DFT results

TASK run on substitutional silicon defect (Si_C) near the SiO2-on-SiC interface (4H polytype, (1-100) plane), distance to interface 1: 1.9 Å, within 4H-SiC, site coordination: 4 Si (remark: one site in one model; one charge is only metastable; the same calculation in HSE06 missed its lab check) finished: E(+2/+1) − EV in terms of the 4H-SiC valence band edge = -0.49 eV
r2SCAN run on Nb (niobium) in No. 229, migration of the chlorine interstitial (remark: not checked against measurements) finished: activation barrier for 3D migration neglecting zero-point vibrational energy = 1.05 eV, ZPE-corrected migration barrier for 3D diffusion = 1.03 eV